Task: estimate the rev-vdW-DF2 result for the step in which adsorbed CHCHCHCHCHCH and adsorbed O react to give adsorbed CHCHCHCCHCH and adsorbed OH on Rh(100) (remark: this method missed its lab check).
Answer: activation barrier from the separately adsorbed reactants 1.57 eV